## amorphous Al2O3 with 7.2 OH per nm², reaction [C4H9O3P]H* + MoOCl4 → [C4H9O3P]MoOCl3* + HCl at a full inhibitor layer of butylphosphonic acid (bound by BuPO3H2 + OH* → PC4H10O3* + H2O; 5.4 per nm²), less one molecule per cell,, 1.11 nm² cell
r2SCAN+rVV10 results
remark: one patch of a glass that a learned potential made; the reference layer relaxed to a lower form; the slab has a lower form
Bader charge on the reacting O atom in the transition state: -1.31 e
Bader charge on the reacting H atom in the transition state: 0.52 e
Bader charge on the reacting Mo atom in the transition state: 2.49 e
Bader charge on the reacting Cl atom in the transition state: -0.56 e

## a-SiO₂ (4.1 OH/nm²), reaction O-H* + Ru(EtCp)(NC4H4) → O-Ru(EtCp)* + pyrrole (Ru(EtCp)(NC4H4) = (ethylcyclopentadienyl)(pyrrolyl)ruthenium) at a full inhibitor layer of acetic acid (bound by AcOH + OH* → C2H3O2* + H2O; 3.4 per nm²), less one molecule per cell,, 1.45 nm² cell
r2SCAN+rVV10 results
remark: one patch of a glass that a learned potential made; the slab has a lower form
Bader charge on the reacting O atom in the transition state: -1.57 e
Bader charge on the reacting H atom in the transition state: 0.51 e
Bader charge on the reacting Ru atom in the transition state: 0.79 e
Bader charge on the reacting N atom in the transition state: -1.19 e

## a-HfO₂ (6.7 OH/nm²), reaction [C5H7O2]* + HfCp2Me2 → Me* + [C5H7O2]Hf(C5H5)2Me* (HfCp2Me2 = bis(cyclopentadienyl)dimethylhafnium) at a full inhibitor layer of acetylacetone (enol) (bound by Hacac + OH* → C5H7O2* + H2O; 3.3 per nm²), 1.19 nm² cell
r2SCAN+rVV10 results
remark: an unconfirmed saddle; one patch of a glass that a learned potential made
Bader charge on the reacting O atom in the transition state: -1.30 e
Bader charge on the reacting C atom in the transition state: -0.58 e

## β-Si3N4(0001) with 6.0 OH and 6.0 NH per nm², reaction O-H* + Hf(NMe2)4 → O-Hf(NMe2)3* + HNMe2 (Hf(NMe2)4 = tetrakis(dimethylamido)hafnium) at a full inhibitor layer of bis(dimethylamino)dimethylsilane (bound by SiMe2(NMe2)2 + H* → SiC4H12N* + C2H7N; 2.0 per nm²), less one molecule per cell,, 1.50 nm² cell
r2SCAN+rVV10 results
remark: an unconfirmed saddle; the slab has a lower form
Bader charge on the reacting O atom in the transition state: -1.53 e
Bader charge on the reacting H atom in the transition state: 0.59 e
Bader charge on the reacting Hf atom in the transition state: 2.39 e
Bader charge on the reacting N atom in the transition state: -1.24 e

## bare W(110) surface, reaction [C4H10O3P]H* + Hf(NMe2)4 → [C4H10O3P]Hf(NMe2)3* + HNMe2 (Hf(NMe2)4 = tetrakis(dimethylamido)hafnium) at a full inhibitor layer of butylphosphonic acid (bound by BuPO3H2 → PC4H10O3* + ½ H2; 5.4 per nm²), less one molecule per cell,, 1.48 nm² cell
r2SCAN+rVV10 results
remark: the reference layer relaxed to a lower form
Bader charge on the reacting O atom in the transition state: -1.55 e
Bader charge on the reacting H atom in the transition state: 0.47 e
Bader charge on the reacting Hf atom in the transition state: 2.41 e
Bader charge on the reacting N atom in the transition state: -1.20 e

## bare Ru(0001) surface, reaction RuO4 → RuO3* + O* at a full inhibitor layer of thiophene (bound by thiophene → C4H4S*; 2.5 per nm²), less one molecule per cell,, 1.57 nm² cell
r2SCAN+rVV10 results
remark: an unconfirmed saddle; other bonds change too
Bader charge on the reacting O atom in the transition state: -0.91 e

## clean (100) surface of TiN, reaction [C4H9O3P]H* + MoCl5 → [C4H9O3P]MoCl4* + HCl at a full inhibitor layer of butylphosphonic acid (bound by BuPO3H2 → PC4H10O3* + ½ H2; 5.6 per nm²), less one molecule per cell,, 1.78 nm² cell
r2SCAN+rVV10 results
remark: an unconfirmed saddle
Bader charge on the reacting O atom in the transition state: -1.47 e
Bader charge on the reacting H atom in the transition state: 0.41 e
Bader charge on the reacting Mo atom in the transition state: 1.86 e
Bader charge on the reacting Cl atom in the transition state: -0.40 e

## a-Ta₂O₅ (4.7 OH/nm²), reaction [C5H7O2]* + Ru(tmm)(CO)3 → [C5H7O2]Ru(tmm)(CO)2* + CO (Ru(tmm)(CO)3 = tricarbonyl(trimethylenemethane)ruthenium) at a full inhibitor layer of acetylacetone (enol) (bound by Hacac + OH* → C5H7O2* + H2O; 3.1 per nm²), less one molecule per cell,, 1.27 nm² cell
r2SCAN+rVV10 results
remark: one patch of a glass that a learned potential made; the slab has a lower form
Bader charge on the reacting O atom in the transition state: -1.23 e
Bader charge on the reacting Ru atom in the transition state: 0.87 e
Bader charge on the reacting C atom in the transition state: 1.17 e

## a-TiO₂ (4.1 OH/nm²), reaction O-H* + Ru(tmm)(CO)3 → O-Ru(CO)3(tmm·H)* (Ru(tmm)(CO)3 = tricarbonyl(trimethylenemethane)ruthenium) at a full inhibitor layer of bis(dimethylamino)dimethylsilane (bound by SiMe2(NMe2)2 + H* → SiC4H12N* + C2H7N; 2.0 per nm²), less one molecule per cell,, 1.46 nm² cell
r2SCAN+rVV10 results
remark: one patch of a glass that a learned potential made
Bader charge on the reacting O atom in the transition state: -1.20 e
Bader charge on the reacting H atom in the transition state: 0.59 e
Bader charge on the reacting Ru atom in the transition state: 0.95 e
Bader charge on the reacting C atom in the transition state: -0.14 e

## Cu₂O(100) with 5.6 bridging OH/nm² (model of native copper oxide), reaction Ru(chd)(CO)3 → Ru(chd)(CO)2* + CO (Ru(chd)(CO)3 = tricarbonyl(1,3-cyclohexadiene)ruthenium), 1.43 nm² cell
r2SCAN+rVV10 results
Bader charge on the reacting O atom in the transition state: -1.18 e
Bader charge on the reacting Ru atom in the transition state: 0.73 e
Bader charge on the reacting C atom in the transition state: 1.02 e